{"compound": "K₂ZrI₆", "space_group": "#148", "method": "r²SCAN shifted to the HSE06 gap + spin-orbit coupling", "computed absorption threshold measured from the band-gap energy [eV]": 0.05, "optical absorption edge at 10 μm⁻¹ (direct transitions only) [eV]": 2.68, "589 nm absorption coefficient due to k-conserving transitions [per μm]": 0.00, "ideal solar cell efficiency η (thickness L = 0.5 μm, direct absorption) [%]": 12.7}
{"compound": "NaAm₃Ti₂Sb₂O₁₄", "space_group": "#12", "method": "r²SCAN shifted to the HSE06 gap", "computed absorption threshold measured from the band-gap energy [eV]": 0.17, "optical absorption edge at 10 μm⁻¹ (direct transitions only) [eV]": 2.53, "589 nm absorption coefficient due to k-conserving transitions [per μm]": 0.00, "ideal solar cell efficiency η (thickness L = 0.5 μm, direct absorption) [%]": 14.4}
{"compound": "Sr₈RhSi₂O₁₄", "space_group": "#5", "method": "r²SCAN shifted to the HSE06 gap", "computed absorption threshold measured from the band-gap energy [eV]": 0.61, "optical absorption edge at 10 μm⁻¹ (direct transitions only) [eV]": 2.69, "589 nm absorption coefficient due to k-conserving transitions [per μm]": 0.12, "ideal solar cell efficiency η (thickness L = 0.5 μm, direct absorption) [%]": 5.0}
{"compound": "Pd₂AuF₈", "space_group": "#12", "method": "r²SCAN shifted to the HSE06 gap", "computed absorption threshold measured from the band-gap energy [eV]": 0.05, "optical absorption edge at 10 μm⁻¹ (direct transitions only) [eV]": 2.14, "589 nm absorption coefficient due to k-conserving transitions [per μm]": 0.00, "ideal solar cell efficiency η (thickness L = 0.5 μm, direct absorption) [%]": 19.8}
{"compound": "BaLaNiRuO₆", "space_group": "#82", "method": "r²SCAN+U shifted to the HSE06 gap", "computed absorption threshold measured from the band-gap energy [eV]": 0.08, "optical absorption edge at 10 μm⁻¹ (direct transitions only) [eV]": 2.89, "589 nm absorption coefficient due to k-conserving transitions [per μm]": 0.00, "ideal solar cell efficiency η (thickness L = 0.5 μm, direct absorption) [%]": 9.4}
{"compound": "Sr₂CrWO₆", "space_group": "#14", "method": "r²SCAN+U shifted to the HSE06 gap", "computed absorption threshold measured from the band-gap energy [eV]": 0.97, "optical absorption edge at 10 μm⁻¹ (direct transitions only) [eV]": 1.48, "589 nm absorption coefficient due to k-conserving transitions [per μm]": 0.82, "ideal solar cell efficiency η (thickness L = 0.5 μm, direct absorption) [%]": 4.7}
{"compound": "Tl3NpSb2Se6", "space_group": "C2/m", "method": "r²SCAN+rVV10 shifted to the HSE06 gap", "computed absorption threshold measured from the band-gap energy [eV]": 0.63, "optical absorption edge at 10 μm⁻¹ (direct transitions only) [eV]": 2.08, "589 nm absorption coefficient due to k-conserving transitions [per μm]": 11, "ideal solar cell efficiency η (thickness L = 0.5 μm, direct absorption) [%]": 16.4}
{"compound": "Rb2AgPa2Se6", "space_group": "C2/m", "method": "r²SCAN+rVV10 shifted to the HSE06 gap", "computed absorption threshold measured from the band-gap energy [eV]": 0.04, "optical absorption edge at 10 μm⁻¹ (direct transitions only) [eV]": 1.11, "589 nm absorption coefficient due to k-conserving transitions [per μm]": 0.58, "ideal solar cell efficiency η (thickness L = 0.5 μm, direct absorption) [%]": 26.8}
{"compound": "SrAgSbS₃", "space_group": "#11", "method": "r²SCAN shifted to the HSE06 gap", "computed absorption threshold measured from the band-gap energy [eV]": 0.56, "optical absorption edge at 10 μm⁻¹ (direct transitions only) [eV]": 2.74, "589 nm absorption coefficient due to k-conserving transitions [per μm]": 1.4, "ideal solar cell efficiency η (thickness L = 0.5 μm, direct absorption) [%]": 17.4}
{"compound": "Ra₃VO₅", "space_group": "#140", "method": "r²SCAN+U shifted to the HSE06 gap", "computed absorption threshold measured from the band-gap energy [eV]": 0.98, "optical absorption edge at 10 μm⁻¹ (direct transitions only) [eV]": 5.85, "589 nm absorption coefficient due to k-conserving transitions [per μm]": 0.00, "ideal solar cell efficiency η (thickness L = 0.5 μm, direct absorption) [%]": 1.2}
{"compound": "schuetteite (Hg₃O₂(SO₄))", "space_group": "#152", "method": "r²SCAN+rVV10 shifted to the HSE06 gap", "computed absorption threshold measured from the band-gap energy [eV]": 0.52, "optical absorption edge at 10 μm⁻¹ (direct transitions only) [eV]": 4.48, "589 nm absorption coefficient due to k-conserving transitions [per μm]": 0.00, "ideal solar cell efficiency η (thickness L = 0.5 μm, direct absorption) [%]": 7.7}
{"compound": "Cu3Sn(PO4)4", "space_group": "Pm", "method": "r²SCAN shifted to the HSE06 gap", "computed absorption threshold measured from the band-gap energy [eV]": 0.10, "optical absorption edge at 10 μm⁻¹ (direct transitions only) [eV]": 1.55, "ideal solar cell efficiency η (thickness L = 0.5 μm, direct absorption) [%]": 28.8}